Computed values

RuCp2 adsorbed on bare C54-TiSi2(001), molecular adsorption, coverage 0.64 nm⁻² | rev-vdW-DF2 (remark: partly dissociated, with a bond stretched by over 18%; the thin slab distorts; the surface is metastable, as it has a lower form) | d_min(Ru_ads-Ti_surf) 2.83 Å